crystal  symmetry  system  measured  theory  remark  result
Sc2In2Al3N7  Cm  -  -  DFT-PBEsol  -  calculated band gap 1.81 eV
PtCoGeSi  P4mm  lattice fixed to that of PtTiGeSi  -  DFT (LDA)  doubtful  density of states within about 0.2 eV of the Fermi level 0.685 states/eV per atom; spin polarisation near the Fermi level -23.79 %
cubic LaCoO3  -  -  LaCoO3 (phase not stated): saturation moment per atom 0.14 μB (epitaxial film under tensile strain)  BLYP  doubtful  magnetic moment 0.32 μB per atom
Au4CoSn2S7  C2  -  -  ωB97X  not the ground state  calculated band gap 6.86 eV